Calculated properties

A two-dimensional crystal of romarchite (tin monoxide) (2 ML) was studied in optB88-vdW, where its cleavage energy equals 0.47 J m-2.
Within PBE+D3(BJ), a two-dimensional crystal of BiVS2Se2 in Pm (1L) is found to have a cleavage energy of 0.48 J m-2.
Within PBEsol+D3, a two-dimensional crystal of bismuth telluride (Bi2Te3) in R-3m (1L) is found to have a cleavage energy of 0.53 J m-2.
A two-dimensional crystal of Sb2SeTe2 in R-3m (2 ML) was studied in PBE+D4, where its cleavage energy equals 0.48 J m-2.
Within PET-OMat-S+D3(BJ) (machine-learned potential), a two-dimensional crystal of BiIn2SbTe6 in Cm (2 ML) is found to have a cleavage energy of 0.44 J m-2.
A two-dimensional crystal of BiSbTe3 in P2/m (1L) was studied in MACE-MPA-0 (machine-learned potential) (remark: doubtful: it includes the strain energy of another functional's geometry), where its cleavage energy equals 0.05 J m-2.
Within rVV10, a two-dimensional crystal of MoTe4Br in P-1 (2 ML) is found to have a cleavage energy of 0.40 J m-2.
Within DFT-LDA, a two-dimensional crystal of rhombohedral germanium selenide (3 ML) is found to have a cleavage energy of 1.01 J m-2.
Within PET-OMAD-S+D3(BJ) (machine-learned potential), a two-dimensional crystal of 1T-hafnium disulfide in P-3m1 (4 ML) is found to have a cleavage energy of 0.69 J m-2.
A two-dimensional crystal of TaNI in P3m1 (1L) was studied in PBE+D3(BJ), where its cleavage energy equals 0.66 J m-2.
Within rev-vdW-DF2, a two-dimensional crystal of lead selenide (PbSe) in Cmcm (3 ML) is found to have a cleavage energy of 0.44 J m-2.
Within r2SCAN+D3(BJ), a sheet of YBr in P-3m1 (3 layers) is found to have a cleavage energy of 0.24 J m-2.